[HISS] In-on-Si substitutional defect near the amorphous SiO2/amorphous InGaZnO4 heterointerface, within a-SiO2, 2.1 Å beyond interface 2, first shell of 4 O (remark: one site in one model; shallow levels aren't counted; includes a wider rearrangement of the stack): stable charge with the Fermi level at the VBM of amorphous InGaZnO4 = 1 e, stable charge with the Fermi level at the CBM of amorphous InGaZnO4 = -1 e
[HISS] interstitial oxygen near the interface between amorphous HfO2 and the underlying amorphous InGaZnO4, 5.5 Å deep in the a-HfO2 layer measured from interface 2, with bonds to 2 Hf and 1 O when charged +2, and to 3 Hf when charged -2 (remark: one site in one model; shallow levels aren't counted; the defect moves or rebonds away from this site): stable charge with the Fermi level at the VBM of amorphous InGaZnO4 = 2 e, stable charge with the Fermi level at the CBM of amorphous InGaZnO4 = -2 e
[HSE06] V_O + Se near the interface of a-Al2O3 on a-InGaZnO4, 0.2 Å from interface 1 on the amorphous InGaZnO4 side (remark: one site in one model; shallow levels aren't counted; the passivant doesn't stay bonded at the defect; includes a wider rearrangement of the stack; a more oxidized form may be more stable; its depth differs with its charge): stable charge with the Fermi level at the VBM of amorphous InGaZnO4 = 6 e, stable charge with the Fermi level at the CBM of amorphous InGaZnO4 = 0.00 e